First-principles data

Crystal & Symmetry & Case & Functional & Remark & Result \\
\hline
HgZn2S3 & P3m1 & - & DFT (LDA) & without LO-TO splitting & ω_max(Γ) 355 cm-1 \\
(001) Y2Pt surface & Pnma & d_slab = 8.7 Å & DFT-HSE06 & - & density of states within about 0.4 eV of the Fermi energy 0.784 states/eV per atom \\
Sc4CoZnGa2 & R-3m & neutral zinc-on-cobalt antisite defect, 32 atoms/cell & vdW-DF-cx & - & density of states within about 0.4 eV of the Fermi energy 0.593 states/eV per atom; spin polarization near E_F 5.31 %; net spin magnetisation per cell 1.481 Bohr magnetons; highest spin moment of any atom 0.873 Bohr magnetons \\
1T-PtTe2 & - & niobium replacing platinum, 11.1% Nb substitution & DFT-r2SCAN & - & unit-cell edge length a 4.003 Å; cell length c 5.901 Å; average distance from the dopant site to its 6 nearest neighbors 2.816 Å; lattice volume change on a per-atom basis 4.250 % \\
BaIrP & P2_13 & selenium replacing phosphorus, 1 of 8 replaced & PET-OMat-S (machine-learned potential) & - & substitution energy 0.3 eV \\
Ca2In8Sn & Cmmm & lead replacing indium (site 3 of 3), 1 of 24 replaced & PET-OMAD-S (machine-learned potential) & - & substitution energy 0.1 eV \\
(110) CuBO2 surface & I-42d & d_slab = 12.2 Å & DFT-r2SCAN & - & ionization potential (IP) 4.7 eV \\
CsRbK2Ca4Sb4 & I4mm & - & DFT-HSE06 & doubtful & average electron effective mass 0.24 m_e \\